Simulation summary

tetragonal CoAg₂Cu (P4/mmm)
functional: SevenNet-0 (machine-learned potential)
cell volume per atom: 14.7 Å³ per atom